Computed values

crystal	symmetry	case	theory	remark	result
Sn5C3Ge2	P3m1	[1-100], [11-20] shear strain component = +2.25%	DFT-PBEsol	doubtful	average DOS within approximately ±0.2 eV of the Fermi level 0.176 states/eV per atom; strain energy per atom 1.597 meV atom⁻¹
SrLaGa8	C2/m	-	DFT-PBEsol	-	average DOS within approximately ±0.2 eV of the Fermi level 0.299 states/eV per atom
Pd4InGa5	Cm	[010], [100] shear strain component = +2.25%	DFT-PBEsol	-	average DOS within approximately ±0.2 eV of the Fermi level 0.287 states/eV per atom; strain energy per atom 0.947 meV atom⁻¹; shear stress σ_s 0.904 GPa
HfTaV2O6	R3	external pressure of 20 GPa	v2-sregTM	-	average DOS within approximately ±0.2 eV of the Fermi level 0.345 states/eV per atom; spin polarization near the Fermi level 55.33 %; largest atomic spin magnetic moment 2.125 Bohr magnetons